First-principles data

crystal  case  method  remark  result
surface reaction CH3NH2_ads → CH3_ads + NH2_ads at the Al/Co-terminated (110) surface of CoAl  -  rev-vdW-DF2  -  C-N distance in the transition state (breaking bond) 1.90 Å; magnitude of the transition state's imaginary frequency (rigid slab) 607 cm-1; net Bader charge on the adsorbate in the transition state -0.14 e; zero-point correction to the forward barrier -0.13 eV
amorphous InGaZnO4 (cooled at 270 K/ps)  O atom (bonded to 1 In and 2 Ga; 2.44 Å from the defect) at interstitial H (charge +1; as a hydroxyl; nearest metals Ga at 2.3 Å, Ga at 2.5 Å, In at 3.2 Å, Ga at 3.4 Å and In at 3.5 Å)  LAK on r2SCAN geometries  such values missed their lab check; a learned potential made the glass; includes a lasting rearrangement of the glass  quadrupole coupling C_Q of ¹⁷O 4.39 MHz
hcp Ru(0001) / one sheet of h-BN / hcp Ru(0001) junction  layers listed bottom up, coincidence at 13:16:13 surface cells, strain ≤ 1.4%, successive twists 14° then 14° between close-packed directions, zigzag direction for the 2D sheet  r2SCAN+rVV10  an idealized interface; a layer is distorted or partly rebuilt  net Bader charge per area of the lower Ru 0.8 e/nm²; net Bader charge per area of the h-BN -1.5 e/nm²; net Bader charge per area of the upper Ru 0.7 e/nm²
aminated monoclinic HfO2(001), with 3.8 bridging NH2 and 3.8 bridging OH per nm²  reaction N-H* + MoO2Cl2 → N-MoO2Cl* + HCl (first ligand exchange), surface cell area 1.06 nm²  r2SCAN+rVV10  not checked against measurements  adsorption energy before reaction (negative if bound) -1.92 eV; reaction energy (from the separated reactants to the separated products) 0.18 eV; reaction energy (from the separated reactants to the separated products, at the best site found) -0.62 eV; reaction energy (from the separated reactants to the adsorbed products, before desorption) -0.44 eV; desorption energy of the gaseous product 0.63 eV